DFT results

| crystal | space group | system | theory | result | expt. |
|---|---|---|---|---|---|
| Y4HfN5(10-17) slab | R-3m | - | DFT (r2SCAN) | surface energy σ 1.50 J m-2 | - |
| B8 BaO | - | compare: structure | DFT (LDA) | DFT-LDA atomic volume 19.22 Å3/atom; E_f (LDA) -2.842 eV/atom | BaO (rock-salt, Fm-3m): formation enthalpy -556.6 kJ/mol (298 K) |